Calculated properties

WNi8Pt3 (space group Pm); r2SCAN; DOS(EF) 0.89 per eV per atom